DFT results

We ran DFT (PBEsol) on Ta6W4CuRh in I4/mmm and found that its density of states within about 0.4 eV of the Fermi level is 0.733 states/eV per atom, its shear modulus (Hill average) is 77.69 GPa, its Young's modulus (Hill average) is 211.0 GPa, its highest zone-centre vibration of the computed cell is 202.4 cm⁻¹, its energy of mixing from Ta3W2Cu and Ta3W2Rh in the P4/mmm structure is 7.984 meV/atom and its Poisson's ratio (Hill average) is 0.358.

When L12 TiRh3 is calculated with LDA (VWN), the calculated band gap is 0.00 eV. Experimentally, it has a band gap of 0 eV (a metal, no gap).

When ZrGaAl2 in I4/mmm, No. 139 is calculated with r2SCAN meta-GGA, the volume is 17.5 Å³ per atom.

When Ni5AuAg2 in Fmm2, No. 42 is calculated with r2SCAN meta-GGA, the magnetic moment is 0.40 μB per atom.

When Sr2CuIn3 in Cm, No. 8 is calculated with HISS, the density of states within about 0.2 eV of the Fermi level is 0.408 states/eV per atom.

When MgCd3SSe3 in R3m (-1% biaxial strain in the (0001) plane) is calculated with HSE06 hybrid DFT, the calculated band gap is 1.83 eV.

When Sc3CoIn2 in P4/mmm, No. 123 (-1.2% biaxial strain in the (110) plane) is calculated with DFT (PBEsol), the calculated band gap is 0.00 eV.

We ran r2SCAN meta-GGA on MgHf4InN2 in P-6m2, No. 187 and found that its resistivity from phonons at 300 K (in the basal plane) is 43.20 μΩ cm, its resistivity from phonons at 300 K (along c) is 69.19 μΩ cm, its electron-phonon coupling constant λ is 0.412 and its electrons' mean free path at 300 K is 4.907 nm.